First-principles data

We ran optB88-vdW//rev-vdW-DF2 on the dissociation of adsorbed CH2NC into adsorbed CHNC and H on Rh(111) (remark: the same calculation in rev-vdW-DF2 missed its lab check) and found that its Ea from the adsorbed reactant is 0.86 eV.

We ran optB88-vdW//rev-vdW-DF2 on the reaction AlH(CH3)Br* → AlH(CH3)* + Br* on Al-terminated Al3Ti(110) (remark: the same calculation in rev-vdW-DF2 missed its lab check; the top lies below the separated reactants or products) and found that its Ea from the adsorbed reactant is 0.12 eV and its apparent activation energy relative to the gas-phase reactant is -1.69 eV.